compound, case, theory, remark, quadrupole coupling C_Q of ¹⁷O [MHz]
amorphous InGaZnO4, "O atom (bonded to 1 In and 2 Ga; to 1 In, 1 Ga and 1 Zn without the defect; 2.53 Å from the defect) at an O vacancy holding one H (charge -1; as H on metal; the missing O was bonded to 1 In, 2 Ga and 1 Zn; nearest metals Zn at 1.8 Å, Ga at 2.2 Å, Ga at 2.4 Å, In at 2.5 Å and Ga at 2.9 Å)", LAK on r2SCAN geometries, "such values missed their lab check; a learned potential made the glass; it may ionize in a larger cell; metals trap two of the electrons, and in HSE06 such forms are almost never as stable as charge +1; includes a lasting rearrangement of the glass", 3.61